Simulation summary

## trigonal BeZn2Se2Te in P3m1, neutral v_Zn (next to 4 Se), 24-atom cell, from the pure elements
HSE06 results
remark: doubtful: it includes the strain energy of another functional's geometry
formation enthalpy: 4.0 eV

## monoclinic ordered Al2Se0.5S2.5 in Cm
PET-OMat-S+D3(BJ) (machine-learned potential) results
ΔH_f: -1.1 eV/atom

## YPdZnGe2 in I-4m2, neutral Ge-on-Pd antisite, 25-atom cell, from the pure elements
SevenNet-0 (machine-learned potential) results
formation enthalpy: 1.9 eV

## tetragonal Ti4N5 in I4/m, (1 0 0) slab, 6.6 Å film
GGA-PBEsol results
electronic density of states near the Fermi level (within about 0.2 eV): 0.210 states/eV per atom